With r2SCAN+rVV10, we obtain for a neutral H interstitial in Ag8Ga (space group I4/mmm) (27-atom cell) a near-Fermi-level density of states (DOS, window half-width ≈ 0.4 eV) of 0.243 states/eV per atom.

With DFT (PBEsol), we obtain for a La dopant on a Sc site (LaSc) in Bi1 P1 Sc2 (space group R-3m, no. 166) (sublattice concentration 1/14) a near-Fermi-level density of states (DOS, window half-width ≈ 0.4 eV) of 0.555 states/eV per atom.

Calculations on a neutral Nb-on-Ti antisite (NbTi) (next to 6 N) in C1 N3 Nb2 Ti2 (space group P4/mmm, no. 123) (32-site supercell) with r2SCAN+D3(BJ)-ATM yield a near-Fermi-level density of states (DOS, window half-width ≈ 0.4 eV) of 0.424 states/eV per atom.

Calculations on a neutral Pt vacancy in YRhPt2 (space group P4/mmm) (32-atom cell) with r2SCAN+SOC yield a near-Fermi-level density of states (DOS, window half-width ≈ 0.4 eV) of 0.821 states/eV per atom.

With hybrid DFT (HSE06), we obtain for a Lu dopant on a Sc site (LuSc) in Sc2 Si3 (space group Fdd2, no. 43) (sublattice concentration 1/12) a near-Fermi-level density of states (DOS, window half-width ≈ 0.4 eV) of 0.288 states/eV per atom.

With hybrid DFT (HSE06), we obtain for a F dopant on a C site (FC) (next to 2 Hf and 4 Ta) in C5 Hf1 Ta4 (space group I4/m, no. 87) (sublattice concentration 1/15) a near-Fermi-level density of states (DOS, window half-width ≈ 0.4 eV) of 0.275 states/eV per atom.

With DFT (PBEsol), we obtain for a neutral Al-on-Cu antisite (AlCu) (next to 1 Al, 3 Co and 8 Cu) in Al1 Co2 Cu12 Pt1 (space group C2/m, no. 12) (32-site supercell) a near-Fermi-level density of states (DOS, window half-width ≈ 0.4 eV) of 0.631 states/eV per atom, a spin polarization around the Fermi energy of -42.89 %, a total spin moment ms of the cell of 4.531 μB and a largest atomic spin magnetic moment of 1.332 μB.

Calculations on a Ru dopant on a Nb site (RuNb) in A15 Nb3Pt (sublattice concentration 1/24) with DFT (r2SCAN) yield a near-Fermi-level density of states (DOS, window half-width ≈ 0.4 eV) of 0.995 states/eV per atom.

With HISS, we obtain for a neutral Y-on-Ga antisite (YGa) (5-fold site) in Ga6 Y1 (space group P4/nbm, no. 125) (28-site supercell) a near-Fermi-level density of states (DOS, window half-width ≈ 0.4 eV) of 0.257 states/eV per atom.

With hybrid DFT (HSE06), we obtain for Pd1 Sn3 Sr2 (space group Fmmm, no. 69) a near-Fermi-level density of states (DOS, window half-width ≈ 0.4 eV) of 0.375 states/eV per atom.

With optB88-vdW, we obtain for a Cd dopant on a Zn site (CdZn) in Cu1 Pt2 Zn1 (space group P4/mmm, no. 123) (sublattice concentration 1/8) (remark: doubtful: the average over energy may be far from the value at the Fermi level itself, and can even change the other way) a near-Fermi-level density of states (DOS, window half-width ≈ 0.4 eV) of 0.540 states/eV per atom.

With DFT (PBEsol), we obtain for a neutral Mo-on-Cr antisite (MoCr) in Cr1 Mo7 (space group R-3m, no. 166) (32-site supercell) a near-Fermi-level density of states (DOS, window half-width ≈ 0.4 eV) of 0.718 states/eV per atom.

With HISS, we obtain for a Pb dopant on a Fe site (PbFe) in tetragonal Fe2B (sublattice concentration 1/16) a near-Fermi-level density of states (DOS, window half-width ≈ 0.4 eV) of 0.214 states/eV per atom, a spin polarization around the Fermi energy of -16.42 %, a total spin moment ms of the cell of 40.21 μB and a largest atomic spin magnetic moment of 3.057 μB.

With mBEEF, we obtain for Fe3 Ir1 (space group Fm-3m, no. 225) a near-Fermi-level density of states (DOS, window half-width ≈ 0.4 eV) of 0.561 states/eV per atom, a spin polarization around the Fermi energy of -19.71 % and a largest atomic spin magnetic moment of 3.004 μB.

Calculations on Ge substituting for Co in C15 TiCo2 (space group Fd-3m) (1 in 16) with DFT (r2SCAN) yield a near-Fermi-level density of states (DOS, window half-width ≈ 0.4 eV) of 1.290 states/eV per atom.

Calculations on a S dopant on a N site (SN) in hexagonal Ni3N (25% S-doped) with DFT (PBEsol) yield a near-Fermi-level density of states (DOS, window half-width ≈ 0.4 eV) of 0.631 states/eV per atom.

With DFT (PBEsol), we obtain for an Al dopant on a Co site (AlCo) in Ag1 Co4 Hf1 (space group F-43m, no. 216) (sublattice concentration 1/16) a near-Fermi-level density of states (DOS, window half-width ≈ 0.4 eV) of 1.156 states/eV per atom, a spin polarization around the Fermi energy of -52.76 %, a total spin moment ms of the cell of 14.89 μB and a largest atomic spin magnetic moment of 1.217 μB.

With DFT (r2SCAN), we obtain for Cu2 Ir5 (space group Immm, no. 71) a near-Fermi-level density of states (DOS, window half-width ≈ 0.4 eV) of 0.910 states/eV per atom.

Calculations on a neutral Mg-on-Ag antisite (site 3 of 3) in MgAg3 (space group C2/m) (32-atom cell) with hybrid DFT (HSE06) yield a near-Fermi-level density of states (DOS, window half-width ≈ 0.4 eV) of 0.235 states/eV per atom.

Calculations on Al1 Mg1 Rh2 (space group Fm-3m, no. 225) with MS-PBEl yield a near-Fermi-level density of states (DOS, window half-width ≈ 0.4 eV) of 0.289 states/eV per atom.

Calculations on Ba2Au5Ag5 (space group Pmmm) with DFT (PBEsol) yield a near-Fermi-level density of states (DOS, window half-width ≈ 0.4 eV) of 0.398 states/eV per atom.

Calculations on Y3Au2Ga (space group P4/mmm) with hybrid DFT (HSE06) yield a near-Fermi-level density of states (DOS, window half-width ≈ 0.4 eV) of 0.454 states/eV per atom.

With HSE12s, we obtain for a neutral Sc-on-Rh antisite (ScRh) in Nb1 Rh1 Ru1 Sc1 (space group F-43m, no. 216) (32-site supercell) a near-Fermi-level density of states (DOS, window half-width ≈ 0.4 eV) of 0.699 states/eV per atom.

Calculations on a S dopant on a Se site (SSe) (next to 1 Mo and 2 Ti) in Mo3 Se3 Te5 Ti1 (space group P1, no. 1) (sublattice concentration 1/6) with TASK yield a near-Fermi-level density of states (DOS, window half-width ≈ 0.4 eV) of 0.382 states/eV per atom.